Computed values

crystal; symmetry; system; functional; remark; result
Zr2Al3; P4/m; (110) surface, 4.7 Å film; HSE12s; doubtful: it includes the strain energy of another functional's geometry; surface energy per unit area 2.17 J/m²
Ir2PdNi; R-3m, rhombohedral; (11-20) facet, 5.4 Å thin film; SOGGA; doubtful: it includes the strain energy of another functional's geometry; surface energy per unit area 2.97 J/m²
Sc3Hf2ZrN6; C2/m, monoclinic; neutral scandium vacancy (V_Sc) (site 1 of 2), 36-atom simulation cell; SOGGA11; -; N(E) within ~0.4 eV of EF 0.200 states/eV per atom
Ba5SSe4; Immm, orthorhombic; -; DFT (LDA); -; directional harmonic mean hole mass ⟨1/mh*⟩⁻¹ 0.455 m₀
Ca2Cu4SiGe; P-3m1, trigonal; lithium atom occupying a copper lattice site (Li_Cu) (next to 3 Cu and 3 Si), substituted fraction x = 1/16; r2SCAN+SOC; -; N(E) within ~0.4 eV of EF 0.348 states/eV per atom
Cd3Zn3S2Te3Se; Pm, monoclinic; -; DFT-PBEsol; -; average electron effective mass 0.08 m₀
MgCdZnTe3; -; (010) film, about 9 Å thick (on the ordered crystal's own axes); DFT-PBEsol; -; "unit-cell edge length a 6.346 Å; lattice constant b 14.85 Å; average distance from each atom to its closest neighbor 2.654 Å; geometric thickness (center to center of the outermost atoms) 7.265 Å"
Ge3As2P; C2/m, monoclinic; nanosheet, 1-layer slab; PBEsol+D3(BJ); -; ionization energy 5.41 eV
WMo2S4Te2; Cm; -; rVV10; -; average electron effective mass 0.65 m₀
NaLiB12C2; Pm, monoclinic; -; PET-MAD-S 1.6 (machine-learned potential); -; ΔEf -0.22 eV/atom
IrRhNiAl3; P3m1, trigonal; silicon atom occupying an aluminum lattice site (Si_Al) (next to 3 Ir, 2 Ni and 3 Rh), substituted fraction x = 1/18; r2SCAN+SOC; -; N(E) within ~0.4 eV of EF 0.492 states/eV per atom
PbSnSSe; R3m; neutral S vacancy (next to 6 Pb), 32-atom cell, from the pure elements; DFT-PBEsol; -; E_form 2.17 eV
LaAu2Zn2; I4/mmm; Mg substituting for Zn, 1 in 10; HSE12s; -; N(E) within ~0.4 eV of EF 0.476 states/eV per atom
AlB2-type yttrium disilicide; -; bismuth atom occupying a silicon lattice site (Bi_Si), substituted fraction x = 1/16; OFR2; -; N(E) within ~0.4 eV of EF 0.497 states/eV per atom
Mg8Au3Bi2; Cmmm, orthorhombic; (010) facet, 7.3 Å thin film; HSE12s; -; N(E) within ~0.2 eV of EF 0.416 states/eV per atom
MoCu5; P4/mmm; (110) surface, 5.4 Å film; DFT-PBEsol; -; surface energy per unit area 2.22 J/m²